Computed values

With r2SCAN, we obtain for interstitial Cd (Cd(i)) diffusion in MoC in P-6m2, #187 a net Bader charge of the Cd atom in the transition state of 0.10 e, a magnetic moment of Cd at the transition state of 0 μB, a relaxation volume at the saddle point of 23.5 Å^3, a d_min(Cd-C) at the TS of 2.09 angstrom and a d_min(Cd-Mo) at the TS of 2.34 angstrom.